Computed values

PET-OMAD-S (machine-learned potential) gives GePb2SiC3Sn (P1) a bulk elastic modulus of 96 GPa.
rigid-ion Morse (force field) gives Sr4Al6O13 (I-43m) a bulk elastic modulus of 78 GPa.
MEAM (force field) predicts that CoFe2Ni (#119) has a bulk elastic modulus of 197 GPa.
LDA gives PtSi2Zr (#31) a bulk elastic modulus of 180 GPa.
PBEsol gives Ba2BiCaN (#123) a bulk elastic modulus of 44 GPa.
GFN1-xTB (tight binding) predicts that C3Ge2Si5 (#160) (remark: doubtful: it relaxed to a cell whose proportions differ from the given one's by over 8%) has a bulk elastic modulus of 124 GPa.
PET-MAD-S 1.6 (machine-learned potential) gives Al3Mg5 (#5) a bulk elastic modulus of 51 GPa.
SevenNet-0 (machine-learned potential) predicts that GeHfO8Si2 (#2) has a bulk elastic modulus of 232 GPa.